r2SCAN+rVV10 with HSE06 band edges gives a body-centered cubic tungsten (110) contact to tetragonal thulium oxyiodide (001) (remark: this method failed a lab check: a barrier's change between two metals on one substrate; 4f levels left out) an electron barrier of 0.842 eV and a hole barrier of 3.17 eV.
r2SCAN+rVV10 with HSE06 band edges predicts that a cubic iridium (100) contact to orthorhombic molybdenum trioxide (100) (remark: this method failed a lab check: a barrier's change between two metals on one substrate) has an electron barrier of 0.254 eV and a hole barrier of 2.95 eV.
r2SCAN+rVV10 with HSE06 band edges gives Fm-3m Al(110) on F-43m BP(110) (remark: this method failed a lab check: a barrier's change between two metals on one substrate) an electron barrier of 1.41 eV and a hole barrier of 0.536 eV.
r2SCAN+rVV10 with HSE06 band edges gives a D019 trititanium aluminide (0001) contact to matlockite-type neodymium oxychloride (001) (remark: this method failed a lab check: a barrier's change between two metals on one substrate; 4f levels left out) an electron barrier of 1.63 eV and a hole barrier of 4.31 eV.